DFT results

surface-bound MoO(NH2)Cl4 on (001)-oriented, Mo/N-terminated beta-phase Mo2N
functional: rev-vdW-DF2
remark: some starts fell apart, so it may be short-lived
net Bader charge on the adsorbate: -2.24 e
work function change on adsorption (one adsorbate per 1.08 nm²): 1.11 eV
highest harmonic wavenumber of the adsorbate: 3391 cm-1

a-InGaZnO (In:Ga:Zn = 3:1:1), In atom (with a share of the trapped electrons; neighbours O at 2.19, 2.20, 2.23 and 2.24 Å; nearest metal In at 2.99 Å; 1.92 Å from the defect) at an O vacancy holding one H (charge -1; as H on metal; the missing O was bonded to 3 In; nearest metals In at 1.8 Å, In at 1.9 Å, In at 2.1 Å, Ga at 3.5 Å and In at 3.7 Å)
functional: HSE06 ΔSCF on r2SCAN geometries
remark: not checked against measurements; a learned potential made the glass; it may ionize in a larger cell; metals trap two of the electrons, and in HSE06 such forms are almost never as stable as charge +1; without the cell's charged background, about 0.2 eV higher per unit of positive charge
core-level In 3d binding-energy shift (relative to its element's mean in the defect-free film): -0.55 eV

diamond cubic Si (space group Fd-3m, No. 227), Fe_{i} center, total magnetic moment 3 μB for q = +1 and 2 μB for q = 0
functional: DD-r2SCAN
remark: this level is far from its measurements; such values missed their lab check
relaxation energy (charge +1, from the geometry of charge 0): 0.10 eV
Huang Rhys factor (charge +1, from the geometry of charge 0): 3.9
effective phonon energy (charge +1, along the +1/0 configuration coordinate): 25 meV
relaxation energy (charge 0, from the geometry of charge +1): 0.10 eV
Huang Rhys factor (charge 0, from the geometry of charge +1): 3.7
effective phonon energy (charge 0, along the +1/0 configuration coordinate): 26 meV

lone ruthenium atom on a free-standing one-layer 1H-MoS2 membrane with one missing S atom in the top face
functional: rev-vdW-DF2 on r2SCAN+rVV10 geometries
remark: not checked against measurements; assumes that the spin changes freely
barrier to pass through the sheet from where it lands (from above): 3.80 eV
barrier to pass through the sheet from where it lands (from below): 2.05 eV

Rh(NH2)⁺ + Cl + 2e⁻ channel in electron ionization of gaseous RhCl(NH2)
functional: ωB97M-V//ωB97X-D3(BJ)
remark: not checked against measurements; a ground state's spin is unsure
thermochemical threshold energy at 0 K: 10.88 eV

O2 adsorbed on Al/Rh-terminated RhAl(110)
functional: detailed balance with unit sticking on r2SCAN+rVV10//rev-vdW-DF2
remark: the same calculation in rev-vdW-DF2 missed its lab check on binding energies; some starts fell apart, so it may be short-lived
log10 of the desorption rate constant in s⁻¹ (200 °C): 2.7
log10 of the desorption rate constant in s⁻¹ (300 °C): 5.1
log10 of the desorption rate constant in s⁻¹ (400 °C): 6.7

amorphous In-Zn-O with In:Zn = 1:1, O atom (bonded to 2 In and 1 Zn; to 2 In and 2 Zn without the defect; 3.07 Å from the defect) at an O vacancy (charge 0; the missing O was bonded to 1 In and 3 Zn; nearest metals Zn at 1.4 Å, Zn at 1.8 Å, Zn at 1.9 Å, In at 2.3 Å and Zn at 3.0 Å)
functional: HSE06 on r2SCAN geometries
remark: such values missed their lab check; a learned potential made the glass
quadrupole coupling C_Q of ¹⁷O: 3.51 MHz

bare TiN(100), reaction C4H9S* → C4H8 + SH* at a full inhibitor layer of butanethiol (bound by BuSH → C4H9S* + ½ H2; 5.6 per nm²), 1.78 nm² cell
functional: transition-state theory on rev-vdW-DF2//r2SCAN+rVV10
remark: r2SCAN+rVV10 missed its lab check on layers' densities and losses; with estimated vibrations
Arrhenius activation energy of the forward reaction (250 °C): 2.46 eV
log10 of the rate constant of the forward reaction in s⁻¹ (250 °C): -10.1
log10 of the reverse rate constant in s⁻¹ (250 °C): -4.9

binding of the C3H6NO2⁻ anion to [Cu(H2O)6]²⁺ yielding [Cu(C3H6NO2)(H2O)4]⁺ + 2 H2O in water, ligand, in any protonation state: β-alaninate
functional: LC-ωPBE-D3(BJ)/SMD//B3LYP-D4 with no outer waters
remark: the same calculation in ωB97M-V/SMD missed its lab check; the method's mean absolute error on like measurements is 8.8 log units
log10 of the binding constant at 25 °C: 21.3

clean ruthenium (0001) surface, pentakis(dimethylamido)tantalum adsorbed on a full inhibitor layer of acetic acid (bound by AcOH → C2H3O2* + ½ H2; 7.6 per nm²), lateral cell area: 1.57 nm²
functional: transition-state theory on optB88-vdW//r2SCAN+rVV10
remark: not checked against measurements; with estimated vibrations
log10 of the rate constant of molecular desorption in s⁻¹ (150 °C): 10.9
log10 of the rate constant of molecular desorption in s⁻¹ (250 °C): 12.6

an isolated pair of neutral Re and Au atoms, lowest electronic state found, relative to the separate atoms
functional: scalar-relativistic Hartree-Fock
remark: not checked against measurements
interaction energy (0.45 Å apart): 7787.4 eV
interaction energy (0.5 Å apart): 5441.6 eV
interaction energy (0.6 Å apart): 2777.1 eV
interaction energy (0.7 Å apart): 1534.5 eV
interaction energy (0.8 Å apart): 885.6 eV
interaction energy (0.9 Å apart): 527.0 eV

low quartz (SiO2), Ir_{i} center, most favourable atomic arrangement for each defect charge
functional: DD-r2SCAN
remark: the supercell may bias an open shell's anisotropy; not checked against measurements
slope of the formation energy with tensile biaxial strain in the (001) plane (charge 0): -96 meV/%
slope of the formation energy with tensile strain under uniaxial stress along [100] (charge 0, minimum over orientations): -55 meV/%
slope of the formation energy with tensile strain under uniaxial stress along [100] (charge 0, maximum over orientations): -31 meV/%

HfZrO4 (space group Pc, No. 7), (C_{O}–V_{O}) defect complex, polar orthorhombic phase, Hf and Zr in alternate (001) planes, charge +1, spin 1/2, on the O site with 2 Hf and 2 Zr at a mean 2.19 Å and the O site with 2 Hf and 2 Zr at a mean 2.19 Å, about C1 symmetry, nucleus: C with 2 Hf at 2.15 to 2.19 Å and 2 Zr at 2.32 to 2.45 Å, part of the defect and with the most spin
functional: DFT-HSE06
remark: this charge is never the stable one
principal ¹³C hyperfine value (smallest in size): -18.5 MHz
principal ¹³C hyperfine value (middle in size): -20.2 MHz
principal ¹³C hyperfine value (largest in size): 152 MHz
core-polarization part of the isotropic ¹³C hyperfine coupling: -67.8 MHz

rutile GeO2 (space group P42/mnm, No. 136), Ti_{Ge} center, total magnetic moment 0 μB for q = 0 and 1 μB for q = -1
functional: HISS
remark: such values missed their lab check
vertical emission energy if radiative (electron capture at charge 0): 0.24 eV
vertical photoionization energy (electron release from charge -1): 2.15 eV
vertical emission energy if radiative (hole capture at charge -1): 2.88 eV
vertical photoionization energy (hole release from charge 0): 4.80 eV

gas-phase oxidative addition Mo(CH2CHCH2)Cp(CO) + H2O → MoH(CH2CHCH2)Cp(OH)(CO)
functional: transition-state theory with Eckart tunneling on ωB97M-V//ωB97X-D3(BJ)
remark: this method missed its lab check on rates; part of the path wasn't followed, so the barrier may be higher; may be far slower at low pressure
log10 of the rate constant in cm³ molecule⁻¹ s⁻¹ (100 °C, high-pressure limit): -19.2
log10 of the rate constant in cm³ molecule⁻¹ s⁻¹ (200 °C, high-pressure limit): -18.2
log10 of the rate constant in cm³ molecule⁻¹ s⁻¹ (300 °C, high-pressure limit): -17.5
log10 of the rate constant in cm³ molecule⁻¹ s⁻¹ (400 °C, high-pressure limit): -16.9

SiH3(NiPr2) on clean NiSi(010) (Pnma setting, b the shortest axis), associative (non-dissociative) adsorption at 0.89 nm⁻²
functional: r2SCAN+rVV10
remark: the thin slab distorts; the surface is metastable, as it has a lower form
net Bader charge on the adsorbate: -0.12 e
work function change on adsorption: -1.35 eV

gaseous TiCpBr, name: bromo(cyclopentadienyl)titanium
functional: ωB97M-V//ωB97X-D3(BJ)
ground-state spin multiplicity: 3

H at the Σ13 (431)[-111] symmetric tilt grain boundary in bcc Mo, one solute atom per 1.01 nm²
functional: RPBE
remark: the same calculation in r2SCAN missed its lab check
segregation energy from an interstitial site in bulk Mo (negative if bound) (most stable site): -0.73 eV

amorphous HfO2 with 6.7 OH/nm², reaction O-H* + Ru(PhEt)(Et-chd) → O-Ru(PhEt)(Et-chd·H)* (Ru(PhEt)(Et-chd) = (1-ethyl-1,4-cyclohexadiene)(ethylbenzene)ruthenium), 1.19 nm² surface unit cell, gas-phase pressure of 10 Pa
functional: transition-state theory on optB88-vdW//r2SCAN+rVV10
remark: r2SCAN+rVV10 missed its lab check on sticking probabilities; a lower path may exist; a structure isn't fully relaxed; crowded by its periodic images; one patch of a glass that a learned potential made
Arrhenius activation energy of the reaction from the adsorbed state (250 °C): 1.36 eV
log10 of the rate constant of the reaction from the adsorbed state in s⁻¹ (250 °C): -0.9
log10 of the reverse rate constant in s⁻¹ (250 °C): 5.3
log10 of the forward rate per site in s⁻¹, ignoring the reverse reaction (250 °C): -1.9

one Mo atom on free-standing monolayer h-BN with a single B vacancy, at 6% biaxial tension, where it lands, in a periodic sheet of 71 atoms
functional: HSE06+rVV10 on r2SCAN+rVV10 geometries
highest filled level relative to the vacuum (on the atom's side): -5.22 eV
lowest empty level relative to the vacuum (on the atom's side): -1.99 eV

one added water molecule (whole or as two hydroxyls) in amorphous In-Ga-Zn oxide (In:Ga:Zn = 2:3:1), at a site beside a void where it rests at charge 0 as a whole molecule, with O bonded to In at 2.26 Å, Fermi level at the conduction band minimum, against water vapour
functional: HISS
remark: a learned potential made the glass; not checked against measurements, and a related check on crystals missed; without dispersion; one site in one model
formation energy (charge 0): -0.24 eV

amorphous In-Ga-Zn oxide (In:Ga:Zn = 1:1:4), O atom (neighbours Zn at 1.91 Å (which has 3 O), Zn at 1.96 Å (4 O), Zn at 1.98 Å (4 O), Zn at 2.02 Å (4 O); 2.9 Å from the defect) at an O vacancy (charge +2; the missing O was bonded to 1 In, 1 Ga and 1 Zn; nearest metals In at 2.2 Å, Zn at 2.3 Å, Ga at 2.8 Å, Zn at 3.1 Å and Zn at 3.4 Å)
functional: LAK with a full core hole on r2SCAN geometries
remark: such values missed their lab check; a learned potential made the glass
shift of the onset of the O K-edge absorption (relative to the same atom without the defect): -0.09 eV
shift of the centroid of the O K-edge absorption (relative to the same atom without the defect): -0.13 eV

ZnMe2 adsorbed on hydroxylated anatase TiO2(001), with 4.7 terminal OH per nm², coverage 0.78 per nm², intact
functional: ωB97M-V//r2SCAN+rVV10
remark: not checked against measurements; the real surface's reconstruction is left out
adsorption energy (negative if bound): -0.56 eV

N–Cl pair (neutral atoms, isolated), most stable electronic state found, E = 0 for the dissociated atoms
functional: scalar-relativistic LDA
remark: not checked against measurements
interaction energy (0.8 Å apart): 66.15 eV
interaction energy (0.9 Å apart): 34.63 eV
interaction energy (1 Å apart): 16.59 eV
interaction energy (1.1 Å apart): 6.455 eV
interaction energy (1.2 Å apart): 0.886 eV
interaction energy (1.3 Å apart): -2.067 eV

a-InGaZnO4 model prepared by cooling at 3 K/ps, In atom (bonded to 6 O; 3.99 Å from the defect) at an O vacancy holding one H (charge +1; as H on metal; the missing O was bonded to 2 Ga and 2 Zn; nearest metals Zn at 1.6 Å, Zn at 2.2 Å, Ga at 2.3 Å, Ga at 2.6 Å and Ga at 3.5 Å)
functional: DFT-r2SCAN
remark: not checked against measurements; a learned potential made the glass; without the cell's charged background, about 0.2 eV higher per unit of positive charge; with the core hole its sign may differ
initial-state In 1s binding-energy shift (relative to its element's mean in the defect-free film): -0.17 eV
initial-state In 1s binding-energy shift (relative to the same atom without the defect): -0.05 eV

clean (111) surface of platinum, one impact of a neutral 6.8 eV Xe atom, incident at 30° from the normal, on a line that passes 0.53 Å from Pt at the top and 0.58 Å from Pt 2.3 Å below the top, slab at 0 K, depths below the host's highest atom, negative above it
functional: r2SCAN molecular dynamics
remark: one trajectory, not a mean
distance from the projectile to its nearest atom (at 130.2 fs): 2.49 Å
distance from the projectile to its nearest atom (at 172.2 fs): 3.20 Å
distance from the projectile to its nearest atom (at 208.2 fs): 3.55 Å
distance from the projectile to its nearest atom (at 244.2 fs): 3.94 Å
distance from the projectile to its nearest atom (at 280.2 fs): 4.35 Å

conversion of Al(CH3CH(CH2)CH3)(acac)* to Al(acac)* plus CH3CH(CH2)CH3* on an IrAl(110) slab with a mixed Al/Ir top layer, acac: acetylacetonate
functional: optB88-vdW//rev-vdW-DF2
remark: this method puts whole depositions too far uphill
reaction energy (each species adsorbed separately): 0.21 eV

ferroelectric orthorhombic phase of HfO2 with 6.25% Si on cation sites, the dopants filling neighbouring cation layers perpendicular to [010] one after another, zero stress, Hf30Si2O64 supercell, homogeneous switching with the polar and spacer layers exchanging roles
functional: r2SCAN+rVV10
mean travel of the anions relative to the cations: 0.395 Å
effective charge of an anion over its travel: -1.93 e

the reaction Cu(Me-amd)* + O* → Cu(CH3NC(CH3)NCH2)* + OH* on Cu(111), Me-amd: N,N'-dimethylacetamidinate
functional: r2SCAN+rVV10//rev-vdW-DF2
remark: the same calculation in rev-vdW-DF2 missed its lab check
activation barrier from the separately adsorbed reactants: 0.95 eV

the gas-phase reaction TiCp2(OiPr)2 → TiCp2H(OiPr) + Me2CO
functional: r2SCAN-D4//PBE0-D3(BJ)
remark: not checked against measurements
reaction enthalpy at 298 K: 133.1 kJ/mol

amorphous indium gallium zinc oxide (In:Ga:Zn = 2:1:1 in atomic ratio) with interstitial hydrogen
functional: DFT-r2SCAN
remark: a learned potential made the glass; the activation energy is too high, to judge by measurements
standard deviation over samples of the long-range migration barrier from the deepest site (charge +1): 0.20 eV

HfO2 (polar orthorhombic, No. 29) doped with Gd on 3.12% of cation sites and F on 1.56% of anion sites, stress-free, one Hf31GdO63F SQS, monodomain, 1 = long axis, 3 = polarization direction with fluorite as the nonpolar reference
functional: r2SCAN+rVV10
remark: not checked against measurements
elastic constant C44: 97 GPa
elastic constant C55: 96 GPa
elastic constant C66: 137 GPa